Ca2Ge7O16 [P-4b2], at 600 K; r2SCAN; heat-carrier mean free path (median): 3.6 nm; median group velocity of heat-carrying phonons: 2.0 km/s; median heat-carrier lifetime: 1.7 ps
EuCrTeO$_{6}$ [P$\bar{3}$1c], evaluated at temperature T = 600 K; r2SCAN; heat-carrier mean free path (median): 15 nm; median group velocity of heat-carrying phonons: 2.6 km/s; median heat-carrier lifetime: 5.3 ps